Computed values

We ran RPBE on diffusion of the Al self-interstitial along the coincidence interface of CoAl(110) with Si-terminated 3C-SiC(111) (8:11 lattice match, 12.4° rotation, strains of 3.1% and -3.3% in SiC) (remark: the same calculation in r2SCAN missed its lab check; an idealized interface; metastable, as the host can rebuild around the defect; the host has moments that may be an artifact; not relaxed in its magnetic state; may depend on the cell's width; the defect's lowest form includes an antisite, and might come apart; a path might leave an antisite behind; the interface was relaxed in a higher electronic state) and found that its lowest activation energy for migration along the boundary minus that in the bulk is 0.93 eV and its migration barrier in the easiest direction minus the bulk's, plus the segregation energy is -3.76 eV.
We ran LAK on r2SCAN geometries on 4H-SiC (P63mc) with Sb on 6.25% of the Si sites (3.0×10²¹ cm⁻³) (periodic array of neutral dopants, site beside 4 C (quasi-cubic), at the undoped r2SCAN lattice, site symmetry 3m, no spin-orbit coupling) (remark: not checked against measurements; another form is close in energy, and other methods may prefer it) and found that its doping-induced valence band edge shift (aligned at the host cores) is -0.096 eV, its unfolded spectral weight of the valence band maximum is 97 %, its Sb character of the VBM is 3.1 %, its dopant-induced CB edge shift (host-core reference) is -0.270 eV, its Bloch character retained by the conduction band edge is 97 % and its projection of the CBM state onto Sb is 18 %.
When the gas-phase reaction GeI3 → GeI2 + I is calculated with CCSD(T)//PBE0-D3(BJ), the bond strength as the dissociation enthalpy at T = 298 K is 92.5 kJ/mol.
When carbon atoms inserted at random interstitial positions in Ir (Fm-3m) (defect-to-lattice-site ratio 2.9:100) is calculated with DFT (PBEsol), the typical C–C nearest-neighbor distance is 4.65 angstrom, the typical separation of C from its nearest Ir neighbour is 2.03 angstrom and the typical Ir–Ir nearest-neighbor distance is 2.66 angstrom.
We ran PBE0-D3(BJ) on r2SCAN+rVV10 geometries on one Kr atom in hydrogenated amorphous carbon (a-C:H) with 36% H (modelled as C96H54) (at one cell's bottleneck, in a ring of 17 C atoms, centred 1.51 Å from the nearest atom of the undisturbed glass, closest contact Kr to H 2.21 Å) (remark: not checked against measurements; the glass is a bond-switching model) and found that its bottleneck energy of the easiest permeation path through the glass, relative to the permeant in vacuum is 3.15 eV and its percolation barrier for diffusion through the glass, measured from the deepest site is 3.02 eV.
When the aqueous cleavage of the Ge-Ge bond of Ge(GeH3)(OH)2-GeH3 (a cluster model of germanium) by OH⁻ with N(CH3)4⁺ (3 further explicit waters, etchant at 1 mol/L, its parts already together, associative path) is calculated with LC-ωPBE-D3(BJ)/SMD//B3LYP-D4 (remark: this method missed its lab check; the change with temperature is unreliable; ωB97M-V's barriers for Ge and SiGe are far above those from measured etch rates), the log10 of the Eyring rate constant per bond (s⁻¹) at 80 °C and 1 M preassociated etchant is 0.6.
When an O atom (bonded to 3 Ga at 1.84 to 1.91 Å) (the lower in coupling of 2 such) in amorphous Ga2O3 (defect-free, quenched sample 1) is calculated with LAK on r2SCAN geometries (remark: such values missed their lab check; a learned potential made the glass), the ¹⁷O NMR quadrupolar coupling parameter C_Q is 4.26 MHz.
We ran transition-state theory on r2SCAN+rVV10 on the reaction Hf(NMe2)4 → C8H23HfN4* + H* (by C-H scission; Hf(NMe2)4 = tetrakis(dimethylamido)hafnium) at a full inhibitor layer of hexanethiol (bound by HexSH → C6H13S* + ½ H2; 6.1 per nm²) on bare Cu(111) (1.48 nm² cell, gas at 10 Pa) (remark: not checked against measurements; a surface atom is drawn up, over an unknown barrier; an inhibitor lifts off the surface, over an unknown barrier; from a constrained structure, not a true saddle; includes a rearrangement of the surface; with estimated vibrations) and found that its log10 of the attempt frequency for reaction from the adsorbed state in s⁻¹ at 250 °C is 9.9 and its decadic logarithm of the rate coefficient in s⁻¹ for reaction out of the adsorbed state at 250 °C is -32.2.